First-principles data

compound & symmetry & theory & remark & energy relative to the composition-weighted average of AgZn$_{2}$ and AgMg$_{2}$ in their P63/mmc forms [meV per atom] \\
\hline
ordered AgMg$_{1.5}$Zn$_{0.5}$ & P6$_{3}$/mmc, hexagonal & PET-OMAD-S (machine-learned potential) & doubtful: the cell and its end members may not have kept one structure & -53.64 \\